First-principles data

Task: estimate the rMS-RPBEl result for a sheet of NbGeTe4.
Answer: workfunction 4.29 eV